[r2SCAN meta-GGA] Pd2Si3 (space group P63/mmc): theoretical band gap = 0.0 eV
[r2SCAN meta-GGA] NaBr2F8 (space group I422): site moments (Br) = 0.12 μB, site moments (F) = 0.05 μB
[r2SCAN+rVV10] Bi2O2(C4O4) (space group C2/m): elastic constant (C44) = 14.4 GPa, elastic constant (C55) = 23.8 GPa, elastic constant (C66) = 16.6 GPa, elastic constant (C15) = 5.5 GPa, elastic constant (C25) = 19.9 GPa, elastic constant (C35) = 13.6 GPa
[r2SCAN meta-GGA] NdOs2 Laves phase: unscreened plasma energy of free electrons = 3.94 eV, least unscreened plasma energy over polarisations = 3.87 eV, lowest plasmon = 14.93 eV, plasmonic quality −ε1/ε2 at 633 nm = 0.13, sunlight absorbed by an opaque piece = 36 %, daylight through a 10 nm film = 15 %
[r2SCAN meta-GGA] Sr2GaAl3 (space group Pmm2): states at the Fermi level per eV per atom of its element (Sr 4d) = 0.43, states at the Fermi level per eV per atom of its element (Ga 4s) = 0.005, states at the Fermi level per eV per atom of its element (Ga 4p) = 0.42, states at the Fermi level per eV per atom of its element (Al 3p) = 0.45
[r2SCAN meta-GGA] Li2MgPd2In2 (space group R-3m): absorption of a small sphere in water (400 to 700 nm) = 34 μm²/μm³, absorption of a small sphere in water (700 to 1350 nm) = 3.8 μm²/μm³
[r2SCAN+rVV10] RbAuPo2 (space group P4/mbm): formation energy = -0.4 eV/atom
[r2SCAN meta-GGA] CaNiGe3 (space group I4mm): wavelength (dip in reflectance) = 670 nm, reflectance (dip in reflectance) = 52 %
[HSE06 hybrid DFT] LiGaUBr6 (space group P-31c): theoretical least direct gap = 2.36 eV
[r2SCAN meta-GGA] CePdGa5 (space group P4/mmm): mean Bader charge (Ce) = 1.24 e, mean Bader charge (Pd) = -0.96 e, mean Bader charge (Ga) = -0.06 e
[r2SCAN meta-GGA] Ag12Ga6Al (space group R-3): mean Bader charge (Ag) = -0.17 e, mean Bader charge (Ga) = 0.18 e, mean Bader charge (Al) = 0.99 e
[r2SCAN meta-GGA] Ta2Pt9Ag (space group P4/mmm): permittivity at 633 nm (ε1) = 7.0, permittivity at 633 nm (ε2) = 36
[r2SCAN meta-GGA] TlLa(CO3)2 (space group C2/c): electrons per atom (filled shells, La 4f) = 0.2, band centre from the valence band top (filled shells, La 4f) = -2.33 eV, electrons per atom (filled shells, C 2p) = 1.4, band centre from the valence band top (filled shells, C 2p) = -5.87 eV, electrons per atom (filled shells, O 2p) = 4.7, band centre from the valence band top (filled shells, O 2p) = -2.98 eV
[r2SCAN + SOC] C14H10BrMnN2O3S (space group P-1): valence spin splitting = 0.00 meV, valence spin splitting coefficient α = 0.00 eV Å, conduction spin splitting = 0.00 meV, conduction spin splitting coefficient α = 0.00 eV Å
[r2SCAN+rVV10 shifted to the HSE06 gap] Y7FeBr12 (space group P-1): refractive index at 589 nm (at 23° from c) = 2.33, refractive index at 589 nm (at 44° from a) = 2.48, refractive index at 589 nm (at 19° from b) = 2.70
[r2SCAN meta-GGA] Ti4NbSiSb2 (space group I4/mcm): nearest neighbours (Nb–Nb) = 2.59 Å, nearest neighbours (Si–Si) = 2.59 Å, nearest neighbours (Ti–Si) = 2.65 Å, nearest neighbours (Ti–Sb) = 2.75 Å